{"compound": "amorphous ternary oxide containing indium and gallium in a mole ratio of 2 to 1", "system": "In atom (bonded to 5 O; to 6 O without the defect; 2.58 Å from the defect) at an O vacancy holding one H (charge +1; as H on metal; the missing O was bonded to 4 In; nearest metals In at 2.2 Å, In at 2.2 Å, In at 2.4 Å, In at 2.6 Å and In at 3.6 Å)", "method": "DFT-r2SCAN", "remark": "not checked against measurements; a learned potential made the glass; without the cell's charged background, about 0.2 eV higher per unit of positive charge; with the core hole its sign may differ", "ΔEB(In 1s, initial state) with respect to the pristine-film In average [eV]": 0.56, "In 1s BE shift (initial state only, same atom, defective minus pristine) [eV]": 0.23}